{"formula": "an O vacancy with added H and F near the interface of amorphous Al2O3 on bixbyite In2O3(001)", "case": "0.0 Å into the bixbyite In2O3 from interface 1", "xc": "TASK", "remark": "one site in one model; the same calculation in HSE06 missed its lab check", "(+2/0) charge-transition level measured from the valence-band top of bixbyite In2O3 [eV]": 2.42}
{"formula": "gaseous GaHCl2⁻", "case": "doublet, anion of: dichlorohydridogallium", "xc": "ωB97X-D3(BJ)", "zero-point vibrational energy [eV]": 0.222}
{"formula": "In4 cluster adsorbed on clean ZrN(100)", "case": "lowest form found, unreacted with the surface", "xc": "RPBE", "remark": "the same calculation in r2SCAN+rVV10 missed its lab check", "energy gain per atom on clustering of isolated adatoms (positive if clustering is favourable) [eV]": 0.38, "E_(N−1) + E_1 − E_N (adsorbed clusters and isolated adatom) [eV]": 0.66, "E_bind per atom, free-atom reference (positive = stable) [eV]": 1.99, "fragmentation energy into adsorbed clusters of 2 and 2 atoms [eV]": 0.40}
{"formula": "monoclinic hafnium(IV) oxide", "case": "substitutional S impurity at the O site, on the 4e site with 3 Hf + 1 O neighbours at a mean 2.19 Å", "xc": "r²SCAN with HSE06 band edges", "zero-phonon line for electron capture in charge state +2 [eV]": 3.40, "relaxation energy for electron capture in charge state +2 [eV]": 2.18, "⟨ħω⟩ (e⁻ capture, initial q = +2) [meV]": 50, "S (Huang–Rhys, lower bound) for e⁻ capture at q = +2": 44.0, "classical NMP barrier (e⁻ capture, initial charge state +2) [eV]": 0.17, "emission FWHM at 300 K for electron capture in charge state +2 [eV]": 0.90}